Simulation summary

Formula & Case & Theory & Remark & Vertical trap level ET − EV(a-La₂O₃) for charge -1 → -2 [eV] & Structural relaxation energy after vertical charging, q = -1 to q = -2 [eV] & Vertical trap level ET − EV(a-La₂O₃) for charge -2 → -1 [eV] & Structural relaxation energy after vertical charging, q = -2 to q = -1 [eV] & Mass-weighted distortion ΔQ (-1/-2) [amu^½ Å] \\
\hline
O-vacancy defect near the interface of an amorphous La₂O₃ film on amorphous HfO₂ & interface 1, depth 1.3 Å into a-HfO₂, CN(Hf) = 3, CN(La) = 1 & HSE06 & one site in one model; a metastable level; the glass itself may hold the carrier; not converged with the cell's size; this method missed its lab check; includes rebonding & 5.06 & 0.92 & 3.34 & 0.80 & 19.4 \\